Task: estimate the DFT (r2SCAN) result for an O atom (bonded to 2 In and 2 Ga; 3.19 Å from the defect) at interstitial H (charge +1; as a hydroxyl; nearest metals In at 2.3 Å, Ga at 2.4 Å, In at 2.5 Å, Ga at 2.6 Å and Ga at 2.9 Å) in amorphous InGaZnO4 (remark: not checked against measurements; a learned potential made the glass; without the cell's charged background, about 0.2 eV higher per unit of positive charge; with the core hole its sign may differ).
Answer: O 1s binding energy shift without final-state effects, relative to the O average in the defect-free film 0.30 eV and initial-state O 1s core-level shift (CLS) from the same atom's binding energy in the pristine structure 0.11 eV